{"formula": "AuCuIn₂Sn₆", "sg": "C2, No. 5", "xc": "PET-OMat-S (machine-learned potential)", "Voigt–Reuss–Hill shear modulus [GPa]": 13.29, "Young's modulus E in the Hill approximation [GPa]": 36.48, "ν_VRH": 0.372, "longitudinal sound speed in the polycrystalline material [km s⁻¹]": 2.877, "speed of sound (shear waves, polycrystal) [km s⁻¹]": 1.298, "θD from the mean sound velocity [K]": 148.4}
{"formula": "MgSnN2", "sg": "P3m1", "case": "on the lattice of MgGeN2", "xc": "PBE", "Voigt–Reuss–Hill shear modulus [GPa]": 48.72, "Young's modulus E in the Hill approximation [GPa]": 136.1, "c11 [GPa]": 314.5, "c12 [GPa]": 193.9, "c13 [GPa]": 158.6}